First-principles data

At the r2SCAN+rVV10 level, a (100)-oriented surface of SrXe3F18P2 [C2/m] (terminated by 2 F (out of 3 F), with 2 Xe and F beneath, from the bulk band edges) shows an ionization energy of 9.08 eV.
At the r²SCAN level, a (103)-oriented surface of RuTa2 [I4/mmm] (RuTa2-terminated, with RuTa2 beneath) shows a tensile surface stress averaged over directions of 4.4 N/m.
At the r²SCAN level, the (100) surface of Mo3Co2N [P4132] (ending in Mo over Co) shows an outer atoms move out from slab middle (Mo) of -0.17 Å.
According to r2SCAN with HSE06 band edges, a substitutional Li impurity at the Zn site in AlZn2O2N [Cmc21] (remark: further charges may be stable) has a transition level above valence band (0/-1) of 1.65 eV and a transition level below conduction band (0/-1) of 1.66 eV.
According to r²SCAN, a (10-10)-oriented surface of PdMgSm [P-62m] (Sm-terminated, with Pd beneath) has a surface energy of 1.17 J/m2.
According to DD-RSH-CAM, a Te vacancy in CdCu2SiTeSe3 [Cm] has a transition level above valence band (+2/0) of 0.41 eV and a transition level below conduction band (+2/0) of 1.37 eV.
According to r²SCAN, a (001)-oriented surface of orthorhombic W2C (terminated by a half layer of C, with W beneath) has a surface energy of 3.34 J/m2.
At the r²SCAN level, a (10-11)-oriented surface of Sr7HfB6O18 [R-3] (Sr-terminated, with O beneath, from the bulk band edges) shows an electron affinity of -0.10 eV.
At the r2SCAN+rVV10 with HSE06 band edges level, an As vacancy in ordered GaSb0.25As0.75 [P-43m] (in the growth limit that most favours this defect) shows a formation energy with Fermi level in mid gap of 1.93 eV.
According to r2SCAN with HSE06 band edges, a native Ge interstitial in Ca4GeN4 [P21/c] (remark: further charges may be stable) has a zero phonon line (hole capture at charge 0) of 1.36 eV, a relaxation energy (hole capture at charge 0) of 0.57 eV, a mean phonon energy (hole capture at charge 0) of 43 meV, a classical barrier to nonradiative capture (hole capture at charge 0) of 0.28 eV, an emission peak if radiative (hole capture at charge 0) of 0.79 eV and an emission width at 300 K (hole capture at charge 0) of 0.45 eV.
According to HSE06, a (112)-oriented surface of Cu3Sr2O4Br2 [I4/mmm] (Cu2O2-terminated, with Sr beneath, from the bulk band edges) has an ionization energy of 4.98 eV.
At the r2SCAN with HSE06 band edges level, a substitutional C impurity at the O site in CdAg2O4 [I41/a] (atomic chemical potentials pinned by the products of host decomposition) shows a formation energy with Fermi level in mid gap of 7.43 eV.
According to r2SCAN+rVV10, the (001) surface of Sm(NH2SO3)3·H2O [P-1] (ending in O (out of SO) over half a plane of O, H, S (out of SO) and N2HO, from the bulk band edges) (remark: 4f levels left out) has an ionization energy of 8.64 eV.
According to r²SCAN, a substitutional Sc impurity at the Hf site paired with a substitutional Y impurity at the Zr site in ordered Hf0.5Zr0.5O2 [Pc] (ordered arrangement of the alloy atoms) has a transition level above valence band (0/-2) of 0.19 eV.
At the HSE06 level, a substitutional Se impurity at the As site in AlSr3As3 [Cmce] (16g (0.16, 0.2, 0.62)) shows a transition level above valence band (+1/0) of 1.55 eV and a transition level below conduction band (+1/0) of 0.03 eV.
According to r2SCAN+rVV10, a (010)-oriented surface of SnCa2S4 [Pnma] (terminated by a half layer of Ca, with S beneath, from the bulk band edges) has an ionization energy of 5.94 eV.
According to RPA+ on HSE06's orbitals, Al migration by the interstitial mechanism in HfO2 (polar orthorhombic, charge +3) (remark: 1 of the search's elastic bands or relaxations gave no result, which could hide a lower path; this method missed its lab check) has a migration barrier (along [0 0 1]) of 2.14 eV.
According to r²SCAN, a (10-11)-oriented surface of Zr5C4N [R-3m] (terminated by a half layer of N, with Zr beneath) has a tensile surface stress averaged over directions of -1.1 N/m.
According to HSE06, a substitutional N impurity at the Se site in InCuGeSe4 [I-4] has a transition level above valence band (0/-1) of 0.65 eV and a transition level below conduction band (0/-1) of 1.09 eV.
According to r²SCAN, SnSe2O6 [P21/c] has an energy of formation of -1.14 eV/atom.
According to r²SCAN, a (100)-oriented surface of IrInBa2O6 [Fm-3m] (O-terminated, with 2 Ba beneath and, on the other side, InIrO4-terminated, with O beneath) has a mean surface energy of 1.19 J/m² and a mean tensile surface stress averaged over directions of 1.5 N/m.
At the r2SCAN+rVV10 level, a random solid solution of In0.867Ru0.133Sb [F-43m] shows a mixing energy of 40.3 meV/atom, an interaction parameter of 0.698 eV per shared site, a density of 5.87 g/cm³ and a volume above Vegard's law of -0.1 %.
At the r²SCAN level, Ge on Y's site next to Si on Y's site in cubic Y2O3 [Ia-3] shows a metastable transition level above valence band (+2/+1) of 3.01 eV, a metastable transition level above valence band (+1/0) of 2.12 eV, a metastable transition level above valence band (0/-1) of 4.31 eV and a metastable transition level above valence band (-1/-2) of 4.04 eV.
According to r2SCAN+rVV10 with HSE06 band edges, a substitutional La impurity at the Ca site in Bi2CaBa2 [Cmc21] (in the growth limit that most favours this defect) has a formation energy with Fermi level at valence band top (charge +1) of 0.04 eV and a formation energy with Fermi level at valence band top (charge 0) of 1.38 eV.
At the r2SCAN+rVV10 level, a (010)-oriented surface of ordered CdTe0.75S0.25 [Pmn21] (Cd-terminated, with Te beneath, from the bulk band edges) shows an electron affinity of 4.45 eV.
At the r2SCAN+rVV10 level, MnGeS4 [C2/m] shows an energy of formation of -0.54 eV/atom.
According to r²SCAN, the (001) surface of Ba6Si2O [P21/c] (ending in O over 2 Ba and, on the other side, ending in 2 Ba over Ba) has a mean surface energy of 0.43 J/m² and a mean tensile surface stress averaged over directions of 0.0 N/m.
At the HSE06 level, H in an interstitial position in In2Li2SiSe6 [Cc] shows a transition level above valence band (+1/-1) of 2.05 eV and a transition level below conduction band (+1/-1) of 0.40 eV.
According to r²SCAN, the (11-20) surface of Fe3AlC [R-3m] (ending in half a plane of Fe over FeAlC) has a work function of 4.43 eV.
According to r2SCAN+rVV10, an electron trapped by its own lattice distortion in C4H4CaO6 [C2/c] has a trapping energy of 1.18 eV, a level below conduction band of 2.95 eV, a distortion energy of 1.77 eV and a hopping barrier of 0.56 eV.
According to r²SCAN, a random alloy of Zr5Si2.25Ir0.75 [P63/mcm] has an energy of formation of -0.80 eV/atom.
At the HSE06 level, ordered Sn0.5Ge0.5S2 [C2/m] shows a calculated layer band gap of 1.82 eV.